Computed values

Task: estimate the HSE06 result for V_O+N near the SiO2/4H-SiC polar-face interfaces (d = 0.9 Å into a-SiO2 from interface 1, 4H-SiC(0001) Si face / a-SiO2) (remark: one site in one model; its rebonding leaves an atom further out short of a bond).
Answer: net spin moment (charge state +1) 0.00 μB, length of the N atom's shortest bond, to C (charge state +1) 1.552 Å and intrinsic atomic orbital (IAO) charge of the N atom (charge state +1) -0.84 e

Task: estimate the HSE06 result for interstitial H near the Al2O3/Ge(001) interface (0.3 Å into the Ge from interface 2, the lower (001) face of Ge against Al2O3, bonded to 1 O at charge +1, bonded to 1 O at charge -1) (remark: one site in one model).
Answer: net spin moment (charge state +1) 0.00 μB, length of the H atom's shortest bond, to O (charge state +1) 0.965 Å and intrinsic atomic orbital (IAO) charge of the H atom (charge state +1) 0.41 e

Q: What does HSE06 give for manganese substituting for molybdenum next to one hydrogen adatom in free-standing monolayer 2H-MoTe2 (remark: the same atoms are lower as another defect; may be a broken-symmetry spin state; such sites, shapes and spins missed their lab check)?
A: The net spin moment (charge +1) is 1 μB, the net spin moment (charge 0) is 2 μB, the net spin moment (charge -1) is 3 μB and the net spin moment (charge -2) is 4 μB.

Q: What does HSE06 give for Ti on W's site in free-standing monolayer WSSe (Janus 2H) (remark: the spin is unsure; such sites, shapes and spins missed their lab check)?
A: The net spin moment (charge +1) is 3 μB and the net spin moment (charge 0) is 2 μB.

Task: estimate the HSE06 result for an As vacancy near the interface of HfO2 on In-terminated InAs(001) (8.1 Å into the InAs from interface 1, the upper cation-terminated (001) face of InAs against HfO2, at a site bonded to 4 In) (remark: one site in one model).
Answer: net spin moment (charge state +1) 0.00 μB and shortest distance across the vacancy, In-In (charge state +1) 3.14 Å

Q: What does HSE06 give for the V_O + 2H defect close to the β-Ga2O3(-201)/amorphous SiO2 interface (1.0 Å into β-Ga2O3 from interface 1) (remark: one site in one model; the passivant doesn't stay bonded at the defect)?
A: The net spin moment (charge state +4) is 0.00 μB.

Task: estimate the HSE06 result for an O vacancy with added S near the interface of amorphous HfO2 on amorphous In2O3 (5.4 Å into the amorphous HfO2 from interface 1) (remark: one site in one model; the defect moves or rebonds away from this site).
Answer: net spin moment (charge state +5) 1 μB, length of the S atom's shortest bond, to O (charge state +5) 1.505 Å, intrinsic atomic orbital (IAO) charge of the S atom (charge state +5) 1.31 e and largest Hirshfeld spin of one atom, on S (charge state +5) 0.46 μB

Q: What does HSE06 give for gallium vacancy in the vicinity of the interface between a pseudomorphic Al0.25Ga0.75N layer and GaN(0001) (in Al0.25Ga0.75N, 3.5 Å from interface 2 (GaN (000-1), N face, against Al0.25Ga0.75N), 4 N neighbours) (remark: one site in one model)?
A: The net spin moment (charge state 0) is 3 μB, the shortest distance across the vacancy, N-N (charge state 0) is 3.47 Å and the largest Hirshfeld spin of one atom, on N (charge state 0) is 0.63 μB.